| compound | symmetry | case | theory | mean Fermi velocity v_F [×10⁵ m/s] |
|---|---|---|---|---|
| BaCd2 | Imma, orthorhombic | structure optimized with r2SCAN, axes chosen so that c > b > a | r²SCAN + spin-orbit coupling | 4.98 |
| Lu4Rh7Ge6 | Im-3m, cubic | geometry optimized at the r²SCAN level | LAK | 3.85 |
| ZrPtGa | P-62m | r2SCAN structure | r2SCAN | 5.89 |
| orthorhombic MoGe2 | - | structure optimized with r2SCAN, axes chosen so that c > a > b | PBEsol | 3.29 |
| Li7Sn2 | Cmmm | r2SCAN structure, axes c < a < b | HSE06 | 6.77 |
| shandite-type Ni3Sn2S2 | R-3m | r2SCAN structure | PBEsol | 3.76 |
| Au3Zn (R2) | - | DFT structure at the r2SCAN level, a axis longest and c shortest | LAK | 10.1 |
| TaNiB2 | Pnma | r2SCAN structure, axes b < a < c | LAK | 4.41 |